DFT results

Compound & Space group & Method & Result \\
\hline
IrSe2 & P42/mnm & DFT-r2SCAN & DOS within ~0.2 eV of E$_F$ 1.128 states/eV per atom \\
Ni$_2$PtTiGe$_2$ & P4mm & DFT-r2SCAN & DOS within ~0.2 eV of E$_F$ 1.006 states/eV per atom; G$_{VRH}$ 38.19 GPa; Young's modulus (Voigt–Reuss–Hill average) 106.9 GPa; elastic tensor component C$_{11}$ 221.6 GPa; elastic tensor component C$_{12}$ 132.9 GPa; elastic tensor component C$_{13}$ 156.2 GPa \\